Simulation summary

HSE predicts that O substituting for C close to the interface of SiO2 with the polar 4H-SiC surfaces (0.5 Å into the 4H-SiC from interface 1, the Si face, (0001), of 4H-SiC against SiO2, at a site bonded to 4 Si) (remark: one site in one model; its depth differs with its charge; this method missed its lab check) has an isotropic hyperfine coupling constant A_iso of the 29Si nucleus with the most spin density, charge state +1 of -768.9 MHz.
HSE06 on r2SCAN geometries predicts that an In atom (bonded to 6 O; 2.97 Å from the defect) at interstitial H (charge -1; as H on metal; nearest metals In at 1.8 Å, In at 1.9 Å, In at 2.7 Å, In at 3.0 Å and Zn at 3.2 Å) in non-crystalline In–Ga–Zn oxide with [In]:[Ga]:[Zn] = 3:2:1 (remark: such values missed their lab check, which had only other elements; a learned potential made the glass; usually not the lowest form at this charge) has a ¹¹⁵In quadrupolar coupling constant C_Q of 208 MHz.
r²SCAN gives interstitial S in ZrSi2 (Cmcm) (S takes a site of Si and pushes that atom out, under 1 bar each of H2S and H2, if no compound forms) (remark: not checked against measurements) a log₁₀ c_eq (dissolved S atoms per host atom, T = 100 °C) of -47.5, a log₁₀ c_eq (dissolved S atoms per host atom, T = 400 °C) of -27.3 and a log₁₀ c_eq (dissolved S atoms per host atom, T = 800 °C) of -17.7.
r2SCAN ΔSCF predicts that an Al atom (bonded to 1 O at 1.86 Å and 7 Ti at 2.79 to 3.07 Å; bonded to the added O; in the electrode's outer plane) at interstitial O (1.9 Å into the monoclinic HfO2(001) from the electrode's outer plane) in a stack of m-HfO2(001) between two Ti3AlC(001) contacts (remark: atoms' shifts narrowly missed their lab check; one small model of the interface; the stack's own moments are left out; the frozen core made Al's shifts 12% off in test molecules) has an Al 2p core-level shift relative to the same atom in the defect-free structure of 0.66 eV.
HSE06 on r2SCAN geometries predicts that an O atom (bonded to 3 In and 1 Zn; 2.56 Å from the defect) at an O vacancy with one H 2.2 Å away (charge -1; as H on metal; the missing O was bonded to 4 In; the metals nearest to the vacant site are In at 1.8 Å, In at 2.0 Å, In at 2.4 Å, In at 2.6 Å and In at 3.7 Å) in amorphous In-Ga-Zn oxide (In:Ga:Zn = 3:1:1) (remark: such values missed their lab check; a learned potential made the glass; it may ionize in a larger cell; metals trap two of the electrons, and in HSE06 such forms are almost never as stable as charge +1) has a ¹⁷O quadrupole coupling constant (C_Q) of 2.51 MHz.
r2SCAN+rVV10 predicts that the reaction O-SiH2(NHtBu)* + O3 → O-SiH(NHtBu)(OOOH)* (oxidant's insertion; following O-H* + SiH2(NHtBu)2 → O-SiH2(NHtBu)* + tBuNH2; the grafted Si is bonded to one O of the surface) on α-cristobalite SiO2(101) with 4.9 single silanols per nm² (1.63 nm² cell) has a Si-O internuclear distance across the new bond in the optimized product structure of 1.69 angstrom and a H-O internuclear distance across the new bond in the optimized product structure of 0.97 angstrom.
HSE gives a Si dangling bond (backed by three O) near the interface of SiO2 on Si(001) (3.1 Å into the amorphous SiO2 from interface 1, total charge 0, reaction: Si-F + H2O → Si-OH + HF) (remark: one path at one site in one model; not checked against measurements) a forward reaction barrier of 1.48 eV, an E_TS − E_FS of 1.09 eV and a reaction energy of 0.39 eV.
r2SCAN ΔSCF on r2SCAN+rVV10 geometries predicts that a Nb atom (bonded to 5 Cl, and to O of the surface) of intact adsorbed NbCl5 on HfO2(-111) (monoclinic, hydroxylated, 2.3 terminal OH nm⁻² + 2.3 bridging OH nm⁻²) (coverage 0.76 per nm²) (remark: its lab check passed, but had no case like this; its calibration, in a metal, may not carry over; a bond of the surface opens; less sure, as electrons probably drifted into a level that the hole pulls down; less sure for a transition metal in a compound) has an E_B(Nb 3d5/2) (adsorbate-free surface E_vac = 0, calibrated to one experimental line) of 212.74 eV.